* PbTiO3 (space group Amm2): DFT-LDA (remark: doubtful: it includes the strain energy of another functional's geometry) formation energy -2.64 eV/atom [measured: PbTiO3 (distorted CaTiO3 type, P4mm): formation enthalpy = -286.5 kcal/mol (298 K)]
* LiYAuP2 (space group Pmmm): DFT (PBE) density of states within about 0.2 eV of the Fermi level 0.428 states/eV per atom
* orthorhombic Al1 Ga1 In1 P3 (space group No. 44), on the lattice of InGaAlAs3: DFT (PBE) mean distance to the nearest neighbour 2.523 Å, mean distance from the P site to its 4 nearest neighbours 2.551 Å
* trigonal As3 In6 P2 Sb1 (space group No. 156): PET-OMat-S (machine-learned potential) volume 23.8 Å³/atom
* tetragonal Co2 Si2 Zr1 (space group No. 139): DFT-LDA (remark: without LO-TO splitting) highest zone-center phonon 521 cm-1
* BiBa2NbO6 (space group P4/mmm): DFT (PBEsol) density of states within about 0.2 eV of the Fermi level 0.120 states/eV per atom
* monoclinic As2 Fe1 Mn1 O6 (space group No. 8), -0.5% biaxial strain in the (001) plane: DFT (PBE) volume 13.3 Å³/atom
* tetragonal Cr2 Fe1 N1 Ru1 (space group No. 123), at 3 GPa: DFT (PBE) volume 10.7 Å³/atom
* perovskite CsCdF₃, +3.6% uniaxial strain along [001]: DFT (PBE) volume 19.2 Å³/atom
* tetragonal ordered PbHf₀.₅Ti₀.₅O₃ (space group No. 99): r2SCAN+rVV10 (remark: doubtful) electron effective mass 1.06 m_e
* rhombohedral Ge (space group No. 166): rev-vdW-DF2 density of states within about 0.2 eV of the Fermi level 0.407 states/eV per atom, mean Fermi velocity 7.257 10⁵ m/s
* hexagonal As1 Cd1 Cl1 Mn1 (space group No. 187): DFT-LDA (remark: doubtful: it includes the strain energy of another functional's geometry) formation energy -0.17 eV/atom